At the r2SCAN level, an In atom (bonded to 5 O; 2.64 Å from the defect) at an O vacancy (charge 0; the missing O was bonded to 3 In and 1 Zn; nearest metals In at 1.7 Å, Zn at 1.7 Å, In at 2.3 Å, In at 2.6 Å and Ga at 3.6 Å) in InGaZnO4 in the amorphous state (remark: not checked against measurements; a learned potential made the glass; with the core hole its sign may differ) shows an initial-state In 1s core-level shift (CLS) from the mean In binding energy in the defect-free film of 0.58 eV and an initial-state contribution to the In 1s binding energy shift, referenced to the same atom with no defect present of 0.16 eV.